ordered Mg0.25Hg0.5Zn0.25Se (#42) by PBEsol → unit-cell parameter a 8.466 angstrom, cell length b 8.470 angstrom, c lattice constant 11.82 angstrom, ρ 6.321 g cm⁻³, avg. NN distance rNN 2.518 angstrom
CoRbO6I (#149) by PBEsol+DMFT (remark: doubtful: the differences between the cells may be largely numerical noise or rounding) → theoretical Eg 0.5 eV
Hf5Mn4Cu (P4/mmm) by LDA → softest optical mode frequency at q = 0 (negative if unstable) 33.53 cm^-1
Pb2SrCaSe4 (P2/m) by GLLB-SC → hole conductivity effective mass (directional harmonic mean) 0.391 m0
La2AsN (#123), +1.2% uniaxial strain parallel to [110] by SevenNet-0 (machine-learned potential) → strain-induced change in total energy 1.439 meV/atom, tension-positive uniaxial stress 1.542 GPa
C8H6I4 (#2), 3 GPa by SCAN → CBM effective mass 2.32 m0
ScAgSiSe4 (#82) by HSE06 → formation energy from the elements -0.9 eV per atom
Zn4Cd2S5Te (#143), biaxially strained by -1.5% in the (0001) plane by evGW0@r²SCAN → theoretical lowest direct band-gap energy E_dir 2.969 eV
Hf6RhPb2 (P-62m) by r2SCAN → density of states within about 0.2 eV of the Fermi energy 0.706 states/eV per atom
ordered Hf0.5Zr0.5O2 (#115), +2.4% equibiaxial strain in (001), other strain components zero by PBEsol (remark: doubtful) → hole conductivity effective mass (directional harmonic mean) 1.370 m0
Co-Pt-Cu compound Co3Pt4Cu5 (#156), [11-20] axis strained by +1.5%, remaining dimensions unchanged by HSE06 → theoretical Eg 0.0 eV
CrFe5Pt (R3m) by SevenNet-l3i5 (machine-learned potential) → formation energy from the elements 0.0 eV per atom
potassium barium arsenide (KBaAs) (#216) by LAK → CBM effective mass 0.26 m0
Ga3PAsSb (#156), P3m1 atomic arrangement with 33% mixed pairs by HSE06 → theoretical Eg 0.5 eV
W3NbS3Se5 (#156) by rev-vdW-DF2 → density of states within about 0.4 eV of the Fermi energy 0.249 states/eV per atom
barium lead sulfide (Ba2PbS3) (#164), P3m1 atomic arrangement with 17% mixed pairs by r2SCAN → volume 31 Å³ per atom